Calculated properties

compound & case & functional & remark & result \\
\hline
amorphous In-Ga-Zn-O (In:Ga:Zn = 1:3:6) & O atom (bonded to 2 Ga and 1 Zn; 3.76 Å from the defect) at interstitial H (charge -1; as a hydroxyl; nearest metals Zn at 2.5 Å, Zn at 2.6 Å, Zn at 2.7 Å, Ga at 2.8 Å and Ga at 2.8 Å) & HSE06 on r2SCAN geometries & such values missed their lab check; a learned potential made the glass; metals trap two of the electrons, and in HSE06 such forms are almost never as stable as charge +1 & electric quadrupole coupling constant C_Q of the O-17 nucleus 5.85 MHz \\
amorphous InGaZnO4 of low density (5.53 g/cm³) & O atom (bonded to 1 Ga and 3 Zn; 3.04 Å from the defect) at interstitial H (charge +1; as a hydroxyl; nearest metals Zn at 2.4 Å, Zn at 2.5 Å, Zn at 2.7 Å, In at 3.1 Å and Ga at 3.4 Å) & HSE06 on r2SCAN geometries & such values missed their lab check; a learned potential made the glass; includes a lasting rearrangement of the glass & electric quadrupole coupling constant C_Q of the O-17 nucleus 1.79 MHz \\
amorphous indium gallium oxide with an atomic In:Ga ratio of 3:1 & O atom (bonded to 2 In and 1 Ga; 3.75 Å from the defect) at interstitial H (charge -1; as a hydroxyl; nearest metals In at 2.6 Å, Ga at 2.8 Å, Ga at 2.8 Å, In at 2.9 Å and Ga at 3.0 Å) & LAK on r2SCAN geometries & such values missed their lab check; a learned potential made the glass; it may ionize in a larger cell; metals trap two of the electrons, and in HSE06 such forms are almost never as stable as charge +1 & electric quadrupole coupling constant C_Q of the O-17 nucleus 4.71 MHz \\
amorphous In-Ga-Zn-O (In:Ga:Zn = 3:1:2) & O atom (bonded to 2 In and 2 Zn; 3.12 Å from the defect) at interstitial H (charge +1; as a hydroxyl; nearest metals In at 2.6 Å, In at 2.7 Å, In at 2.8 Å, Ga at 2.8 Å and In at 2.9 Å) & HSE06 on r2SCAN geometries & such values missed their lab check; a learned potential made the glass & electric quadrupole coupling constant C_Q of the O-17 nucleus 2.87 MHz \\
amorphous indium zinc oxide with an atomic In:Zn ratio of 1:3 & O atom (bonded to 1 In and 3 Zn; 2.97 Å from the defect) at an O vacancy (charge +2; the missing O was bonded to 2 In and 2 Zn; nearest metals Zn at 1.8 Å, Zn at 2.4 Å, In at 2.6 Å, Zn at 2.6 Å and In at 2.7 Å) & r2SCAN & such values missed their lab check; a learned potential made the glass & electric quadrupole coupling constant C_Q of the O-17 nucleus -2.28 MHz; asymmetry parameter of the nuclear quadrupole interaction 0.63 \\
amorphous In-Ga-Zn-O (In:Ga:Zn = 1:4:1) & O atom (bonded to 3 Ga at 1.84 to 2.04 Å), quenched structure 1, no defects & r2SCAN & such values missed their lab check; a learned potential made the glass & electric quadrupole coupling constant C_Q of the O-17 nucleus 6.45 MHz; asymmetry parameter of the nuclear quadrupole interaction 0.71 \\
amorphous In-Ga-Zn-O (In:Ga:Zn = 4:2:3) & O atom (bonded to 1 In and 2 Zn; 3.56 Å from the defect) at an O vacancy holding one H (charge +1; as H on metal; the missing O was bonded to 3 In and 1 Zn; nearest metals In at 2.1 Å, In at 2.3 Å, Zn at 2.3 Å, In at 2.4 Å and Zn at 3.2 Å) & r2SCAN & such values missed their lab check; a learned potential made the glass & electric quadrupole coupling constant C_Q of the O-17 nucleus 4.12 MHz; asymmetry parameter of the nuclear quadrupole interaction 0.78 \\
amorphous In-Ga-Zn-O (In:Ga:Zn = 1:3:2) & O atom (bonded to 2 Ga and 1 Zn; 3.81 Å from the defect) (the higher in coupling of 2 such) at an O vacancy holding one H (charge -1; as H on metal; the missing O was bonded to 3 Ga; nearest metals Ga at 1.4 Å, In at 2.1 Å, Zn at 2.4 Å, Ga at 3.3 Å and Ga at 3.4 Å) & LAK on r2SCAN geometries & such values missed their lab check; a learned potential made the glass; metals trap two of the electrons, and in HSE06 such forms are almost never as stable as charge +1 & electric quadrupole coupling constant C_Q of the O-17 nucleus 5.00 MHz \\
amorphous In-Ga-Zn-O (In:Ga:Zn = 5:1:3) & O atom (bonded to 1 In, 1 Ga and 1 Zn; 3.90 Å from the defect) at an O vacancy (charge +2; the missing O was bonded to 3 In; nearest metals In at 2.1 Å, In at 2.4 Å, In at 2.5 Å, Ga at 3.1 Å and Zn at 3.5 Å) & r2SCAN & such values missed their lab check; a learned potential made the glass & electric quadrupole coupling constant C_Q of the O-17 nucleus 5.79 MHz; asymmetry parameter of the nuclear quadrupole interaction 0.32 \\
a-In$_{2}$O$_{3}$ & O atom (bonded to 4 In; 3.40 Å from the defect) at interstitial H (charge -1; as a hydroxyl; nearest metals In at 2.6 Å, In at 2.6 Å, In at 2.8 Å, In at 2.9 Å and In at 3.0 Å) & LAK on r2SCAN geometries & such values missed their lab check; a learned potential made the glass; it may ionize in a larger cell; metals trap two of the electrons, and in HSE06 such forms are almost never as stable as charge +1; includes a lasting rearrangement of the glass & electric quadrupole coupling constant C_Q of the O-17 nucleus 2.56 MHz \\
amorphous Ga2O3 & O atom (bonded to 3 Ga; 3.73 Å from the defect) at an O vacancy (charge +2; the missing O was bonded to 3 Ga; nearest metals Ga at 1.9 Å, Ga at 2.1 Å, Ga at 2.3 Å, Ga at 3.0 Å and Ga at 3.1 Å) & HSE06 on r2SCAN geometries & such values missed their lab check; a learned potential made the glass; includes a lasting rearrangement of the glass & electric quadrupole coupling constant C_Q of the O-17 nucleus 5.22 MHz \\
amorphous In-Ga-Zn-O (In:Ga:Zn = 3:1:1) & O atom (bonded to 3 In and 1 Zn at 1.90 to 2.26 Å), quenched structure 2, no defects & LAK on r2SCAN geometries & such values missed their lab check; a learned potential made the glass & electric quadrupole coupling constant C_Q of the O-17 nucleus -1.57 MHz \\
amorphous In-Ga-Zn oxide (In:Ga:Zn = 2:1:1) & O atom (bonded to 1 In and 3 Zn; 3.09 Å from the defect) at an O vacancy holding one H (charge +1; as H on metal; the missing O was bonded to 3 In and 1 Zn; nearest metals Zn at 1.9 Å, In at 2.2 Å, In at 2.4 Å, In at 2.6 Å and In at 3.5 Å) & HSE06 on r2SCAN geometries & such values missed their lab check; a learned potential made the glass & electric quadrupole coupling constant C_Q of the O-17 nucleus -3.45 MHz \\
amorphous In-Ga-Zn oxide (In:Ga:Zn = 1:1:2) & O atom (bonded to 1 Ga and 2 Zn; 2.46 Å from the defect) at interstitial H (charge -1; as H on metal; nearest metals Zn at 1.7 Å, Zn at 1.9 Å, In at 2.2 Å, Zn at 2.7 Å and Ga at 3.5 Å) & LAK on r2SCAN geometries & such values missed their lab check; a learned potential made the glass; usually not the lowest form at this charge & electric quadrupole coupling constant C_Q of the O-17 nucleus 3.34 MHz \\
amorphous indium gallium oxide with an atomic In:Ga ratio of 1:2 & O atom (bonded to 3 Ga; 2.82 Å from the defect) at interstitial H (charge +1; as a hydroxyl; nearest metals Ga at 2.5 Å, Ga at 2.5 Å, Ga at 2.7 Å, Ga at 3.3 Å and Ga at 3.5 Å) & r2SCAN & such values missed their lab check; a learned potential made the glass & electric quadrupole coupling constant C_Q of the O-17 nucleus 4.07 MHz; asymmetry parameter of the nuclear quadrupole interaction 0.39 \\
amorphous In-Ga-Zn-O (In:Ga:Zn = 2:2:1) & O atom (bonded to 3 In and 1 Zn; 2.89 Å from the defect) at interstitial H (charge +1; as a hydroxyl; nearest metals Zn at 2.5 Å, Zn at 2.7 Å, Ga at 2.8 Å, In at 2.8 Å and In at 2.9 Å) & HSE06 on r2SCAN geometries & such values missed their lab check; a learned potential made the glass & electric quadrupole coupling constant C_Q of the O-17 nucleus 1.63 MHz \\
amorphous In-Ga-Zn-O (In:Ga:Zn = 10:1:1) & O atom (bonded to 2 Ga and 1 Zn at 1.85 to 2.01 Å), quenched structure 2, no defects & r2SCAN & such values missed their lab check; a learned potential made the glass & electric quadrupole coupling constant C_Q of the O-17 nucleus 4.25 MHz; asymmetry parameter of the nuclear quadrupole interaction 0.34 \\
amorphous indium gallium oxide with an atomic In:Ga ratio of 2:1 & O atom (bonded to 2 In and 2 Ga; 3.63 Å from the defect) at an O vacancy holding two H (charge +2; as one H on metal and a hydroxyl; the missing O was bonded to 3 In and 1 Ga; nearest metals In at 2.1 Å, Ga at 2.1 Å, In at 2.4 Å, In at 2.6 Å and In at 3.3 Å) & r2SCAN & such values missed their lab check; a learned potential made the glass & electric quadrupole coupling constant C_Q of the O-17 nucleus 2.72 MHz; asymmetry parameter of the nuclear quadrupole interaction 0.10 \\
amorphous In-Zn oxide (In:Zn = 1:1) & O atom (bonded to 3 In and 1 Zn at 2.04 to 2.15 Å), defect-free, quenched sample 1 & r2SCAN with semicore states & such values missed their lab check; a learned potential made the glass & electric quadrupole coupling constant C_Q of the O-17 nucleus 1.02 MHz \\
amorphous In-Ga-Zn-O (In:Ga:Zn = 5:1:6) & O atom (bonded to 1 In, 1 Ga and 2 Zn; 3.18 Å from the defect) at interstitial H (charge -1; as H on metal; nearest metals Zn at 1.7 Å, Zn at 1.7 Å, Zn at 1.8 Å, In at 2.9 Å and Zn at 3.3 Å) & HSE06 on r2SCAN geometries & such values missed their lab check; a learned potential made the glass; usually not the lowest form at this charge; includes a lasting rearrangement of the glass & electric quadrupole coupling constant C_Q of the O-17 nucleus -2.08 MHz \\
amorphous Ga-Zn oxide (Ga:Zn = 1:1) & O atom (of a hydroxyl; neighbours Ga at 1.85 Å (which has 4 O), Ga at 1.88 Å (4 O); H at 1.028 Å; 1.03 Å from the defect) at interstitial H (charge +1; as a hydroxyl; nearest metals Ga at 2.4 Å, Ga at 2.5 Å, Ga at 2.5 Å, Zn at 2.6 Å and Zn at 2.7 Å) & HSE06 on r2SCAN geometries & such values missed their lab check; a learned potential made the glass & electric quadrupole coupling constant C_Q of the O-17 nucleus 6.65 MHz; asymmetry parameter of the nuclear quadrupole interaction 0.23 \\
amorphous indium zinc oxide with an atomic In:Zn ratio of 2:1 & O atom (bonded to 4 In at 2.14 to 2.25 Å), quenched structure 2, no defects & r2SCAN & such values missed their lab check; a learned potential made the glass & electric quadrupole coupling constant C_Q of the O-17 nucleus -1.85 MHz; asymmetry parameter of the nuclear quadrupole interaction 0.24 \\
amorphous In-Ga oxide (In:Ga = 1:5) & O atom (bonded to 1 In and 2 Ga; 2.68 Å from the defect) at an O vacancy holding one H (charge +1; as H on metal; the missing O was bonded to 3 Ga; nearest metals Ga at 1.8 Å, Ga at 2.2 Å, Ga at 2.3 Å, Ga at 2.8 Å and Ga at 3.4 Å) & LAK on r2SCAN geometries & such values missed their lab check; a learned potential made the glass & electric quadrupole coupling constant C_Q of the O-17 nucleus 5.07 MHz \\
amorphous In-Ga-Zn-O (In:Ga:Zn = 3:2:1) & O atom (bonded to 1 In and 2 Ga at 1.88 to 2.17 Å), quenched structure 1, no defects & r2SCAN & such values missed their lab check; a learned potential made the glass & electric quadrupole coupling constant C_Q of the O-17 nucleus 3.81 MHz; asymmetry parameter of the nuclear quadrupole interaction 0.31 \\